Computed values

compound & system & theory & remark & result \\
\hline
anti-CdI2-type dititanium oxide & - & PBEsol + Boltzmann transport with electron-phonon scattering & the same calculation in r2SCAN missed its lab check on Hall coefficients for a constant mean free path & ordinary Hall coefficient for B ∥ a and ω$_{cτ}$ ≪ 1 at 295 K (R$_{H}$ < 0 for electrons) -5.43 ×10⁻¹⁰ m³/C; low-field ordinary Hall coefficient R$_{H}$ at 295 K for B ∥ c -3.14 ×10⁻¹⁰ m³/C; ordinary Hall effect (OHE) coefficient averaged over orientations at 295 K (weak field, negative for electrons) -4.67 ×10⁻¹⁰ m³/C; Hall mobility μ$_{H}$ limited by electron-phonon scattering (T = 295 K, from orientationally averaged quantities) 21 cm2/V·s \\
the reaction cyclo[CH(O)CH2CH2CHCHCH]* + O* → cyclo[CH(O)CH2CHCHCHCH]* + OH* on Ru(10-15) & - & harmonic transition-state theory on optB88-vdW//rev-vdW-DF2 & the same calculation in rev-vdW-DF2 missed its lab check on barriers & log10 of the forward rate coefficient in s⁻¹ per surface site at 200 °C, for unit coverages of the reactants -1.1; log10 of the forward rate coefficient in s⁻¹ per surface site at 300 °C, for unit coverages of the reactants 1.4; log10 of the forward rate coefficient in s⁻¹ per surface site at 400 °C, for unit coverages of the reactants 3.1; log10(k$_{rev}$/s⁻¹) at 300 °C, per site at unit coverages 0.6 \\
diamond(111), with one H on each top C atom & reaction C-H* + MoO2Cl2 → C-MoO2Cl* + HCl (ligand exchange on a hydrogen-ended surface), A = 0.88 nm² per surface cell & HSE06-D3(BJ)//r²SCAN+rVV10 & not checked against measurements & saddle-point energy relative to the separated reactants 3.22 eV; backward barrier from the adsorbed products 2.15 eV \\
gaseous ReO3(NH2)⁺ & doublet, cation of: amidotrioxorhenium & ωB97X-D3(BJ) & - & max. Hirshfeld spin on any one O atom 0.13; Hirshfeld spin population on the NH2 ligand 0.90 \\